H-passivated Si(111) surface with one H bonded to each top-layer Si, band of the Hf-N stretch of N bonded to two C and Hf (mixed with the rock of CH3 bonded to C; skeletal bend at N bonded to two C and Hf; 2 modes per cell) at the reacting site after the step Si-H* + Hf(NEtMe)4 → Si-Hf(NEtMe)3* + HNEtMe, lateral cell size 1.2 nm² | rev-vdW-DF2 (remark: not checked against measurements; the product may have lower forms) | infrared intensity (per cell, field normal to the surface) 0.0 km/mol
a-Al₂O₃ (7.2 OH/nm²), reaction OH* + benzotriazole → C6H4N3* + H2O, lateral cell area: 1.11 nm² | r2SCAN+rVV10 (remark: this method missed its lab check on barriers; a higher saddle may lie on the way; includes a surface proton's move; one patch of a glass that a learned potential made; other bonds change too; the slab has a lower form) | activation barrier (from the adsorbed state) 0.54 eV
a-SiC:H (42 at.% H, Si₄₀C₄₄H₆₀), reaction Si-CH3 + HCl → Si-Cl + CH4 of one molecule with one Si-CH3 bond, lowest identified by screening such bonds | r2SCAN on r2SCAN+rVV10 geometries (remark: barely checked against measurements; the glass is a bond-switching model; probably about 0.2 eV too low, to judge by coupled cluster on molecules) | transition-state energy (relative to the free gas and the empty glass) 1.21 eV
short-circuited Al/BaTiO₃/Al heterostructure (tetragonal P4mm film, all layers (001)-oriented), 17 cation planes thick, ending in TiO2, fcc Al strained to fit the film, abrupt single-domain model | r2SCAN+rVV10 (remark: this method missed its lab check; carriers spilled into the film in r2SCAN+rVV10, so barriers and fields reflect a pinned band edge, not the interface; includes any change in the interface's bonding) | change in the electron barrier on polarization switching (pointing away from the electrode minus toward it) -0.01 eV | change in the electron barrier on polarization switching (pointing away from the electrode minus toward it, scaled to a thick film) -0.01 eV | effective screening length -0.002 Å
non-crystalline InGaZnO₄, O atom (bonded to 1 In, 1 Ga and 2 Zn; to 1 In, 1 Ga and 1 Zn without the defect; 3.62 Å from the defect) at an O vacancy (charge 0; the missing O was bonded to 1 In, 1 Ga and 1 Zn; nearest metals In at 1.8 Å, Zn at 1.9 Å, Ga at 2.3 Å, In at 2.9 Å and In at 3.5 Å) | LAK on r2SCAN geometries (remark: such values missed their lab check; a learned potential made the glass) | quadrupole coupling C_Q of ¹⁷O -2.19 MHz
orthorhombic Ta₃N₅, interstitial C atom, at the chemical-potential limit giving the lowest formation energy, Δμ(C) = 0 eV (elemental reference) | r2SCAN with HSE06 band edges (remark: a lower state may be missing; not checked against measurements) | formation energy with Fermi level at valence band top (charge +4) -3.72 eV | formation energy with Fermi level at valence band top (charge +2) -0.23 eV | formation energy with Fermi level at valence band top (charge +1) 1.78 eV | formation energy with Fermi level at valence band top (charge 0) 3.47 eV | formation energy with Fermi level at valence band top (charge -1) 5.31 eV | formation energy with Fermi level at valence band top (charge -2) 6.98 eV
amorphous InGaZnO_x (In/Ga/Zn molar ratio 2/1/1), O atom (bonded to 1 In, 1 Ga and 1 Zn; 3.34 Å from the defect) at interstitial H (charge +1; as a hydroxyl; nearest metals Zn at 2.3 Å, Ga at 2.4 Å, Zn at 2.9 Å, Zn at 3.0 Å and In at 3.0 Å) | r²SCAN (remark: such values missed their lab check; a learned potential made the glass; the structure isn't a minimum in HSE06) | quadrupole coupling C_Q of ¹⁷O 5.43 MHz | field-gradient asymmetry η 0.57
oxidative addition Co(CO)₂(NO)(g) + H₂O(g) → CoH(OH)(CO)₂(NO)(g) | r2SCAN-D4//ωB97X-D3(BJ) (remark: the same calculation in ωB97M-V missed its lab check on transition metals' reaction enthalpies; spin-contaminated) | reaction enthalpy at 298 K 81.4 kJ/mol
B diffusion from a deeper to a shallower site at Ni/Si-terminated NiSi(111), axes b < a < c, 1.3 B atoms/nm², from its most stable site up to 2.15 Å deep to that on the surface | RPBE on rescaled rev-vdW-DF2 geometries (remark: not checked against measurements) | overall barrier (without zero-point energy) 0.01 eV
addition RuO₄(g) + Si₂H₆(g) → RuO₂(SiH₃O)₂(g) | ωB97X-D3(BJ) | Si-Si distance (broken bond, in the product) 4.26 Å | Si-Si Mayer bond order (broken bond, in the product) 0.00 | Si-O distance (shorter new bond in the product) 1.67 Å | Si-O Mayer bond order (shorter new bond in the product) 1.00 | Si-O distance (longer new bond in the product) 1.68 Å | Si-O Mayer bond order (longer new bond in the product) 0.99
F_O in amorphous In-Zn oxide (In:Zn = 5:1), n-type limit (EF at the CBM), chemical potentials set by ½F₂ and ½O₂, original first shell of the O site: Zn at 1.93 Å, In at 2.10 and 2.14 Å | HISS (remark: a learned potential made the glass; not checked against measurements; one site in one model) | formation energy (charge +1) -1.81 eV
the reaction MoOCl3* → MoOCl2* + Cl* on Si-terminated Mo3Si(110) | optB88-vdW//rev-vdW-DF2 (remark: the same calculation in rev-vdW-DF2 missed its lab check) | activation barrier from the adsorbed reactant 0.12 eV | energy of the transition state relative to the gas-phase reactant -3.06 eV
electron-induced loss of a singly charged hydrogen cation from gas-phase BH(OH)₂ leaving neutral B(OH)₂ and 2 free electrons | B2GP-PLYP-D3(BJ)//ωB97X-D3(BJ) (remark: not checked against measurements) | thermochemical threshold energy at 0 K 18.02 eV
monoclinic ZrO₂, Ru-for-Zr substitution, spin state with total moment 1 μB for defect charge -3 and 0 μB for defect charge -4, metastable form of the defect at charge -3 | r²SCAN (remark: one charge is never the lowest (negative U); a lower electronic state was found; the carrier changes its orbital on the way; one vibration describes it poorly; the host also self-traps holes; from an extrapolated curve; such barriers missed their lab check, and real ones can be far lower) | classical capture barrier from the configuration-coordinate curves (hole capture at charge -4) 1.50 eV
gaseous In(OH), name: hydroxoindium | CCSD(T)//ωB97X-D3(BJ) (remark: not checked against measurements; more diffuse functions might bind the anion more) | adiabatic electron affinity 0.07 eV | anion vertical detachment energy 0.13 eV
monoclinic HfO₂(1̄11) hydroxylated to 2.3 bridged and 2.3 terminal OH groups/nm², Cl atom (bonded to Zr) of intact adsorbed ZrCl4, 0.76 nm⁻² coverage | r2SCAN on r2SCAN+rVV10 geometries (remark: at best metastable, as a reacted form is lower; a bond of the surface opens) | Bader charge of Cl (ground state) -0.61 e | Bader charge of Cl (with the core hole, counting its charge) 0.08 e | adsorbate's gain of Bader electrons with the core hole (which overstates the charge transfer) 0.26